1. Si: silicon with 1 B and 2 O added, and 2 Si removed, in charge state −1, structure f3b24e: PBEsol E$_{rel}$ (start = 0) 0.26 eV